1. monoclinic Fe3Na4O16P4Sr in Pm: r²SCAN+U (remark: without LO-TO splitting) highest phonon wavenumber at q = 0 (without LO–TO splitting) 1203 1/cm